Computed values

Formula, Functional, Log10 of the holes per cm³, Log10 of the compensating charge per cm³, Log10 of the solubility per cm³, Supersaturation [eV]
"InP, doped with 10^18.5 cm⁻³ Zn, grown at 480 °C with anion share 0.8", VASP (PBEsol), 18.43, 13.88, 17.97, 0.118